DFT results

According to DFT (PBEsol), the (101) surface of Sm2BiO2 (I4/mmm) (3.8 Å film) has a surface energy of 0.80 J/m2.
At the PET-OMat-S (machine-learned potential) level, BaPdIn(010) (C2/m, #12) (film 7.1 angstroms in thickness) shows a surface energy of 0.62 J/m2.
At the TPSS level, Pb₂CdS₃(100) (Immm, #71) (film 6.0 angstroms in thickness) (remark: doubtful: it includes the strain energy of another functional's geometry) shows a surface energy of 0.66 J/m2.
At the r²SCAN+rVV10 level, Ca₃Zn(010) (Pnma, #62) (film 14.9 angstroms in thickness) shows a surface energy of 0.64 J/m2.